Calculated properties

At the rev-vdW-DF2 level, the reaction RhCp(CO)2* + O* → RhCp(CO)* + CO2* on Rh(111) precovered with 10.2 O per nm² (surface cell area 1.57 nm²) shows a dTS(Rh-C), breaking bond of 2.12 Å, a TS C···O distance (bond formation) of 1.93 Å, a ν_imag of the transition state (magnitude, slab frozen) of 304 1/cm, a total net Bader charge of the adsorbed species in the TS geometry of -0.25 e and an E_ZPE(TS) − E_ZPE(IS) of -0.03 eV.

At the r2SCAN level, Sb on Sn's site next to Zn on Sn's site in rutile SnO2 (P42/mnm) (charge -1) (remark: such values missed their lab check, which had only other elements) shows a Sn 3d initial-state CLS (binding-energy scale, perfect-crystal reference) of one atom at a distance of 4.6 Å from the defect centre of -0.46 eV, a Sn 3d initial-state CLS (binding-energy scale, perfect-crystal reference) of one atom at a distance of 4.7 Å from the defect centre of -0.68 eV and a Sn 3d initial-state CLS (binding-energy scale, perfect-crystal reference) of one atom at a distance of 4.8 Å from the defect centre of -0.05 eV.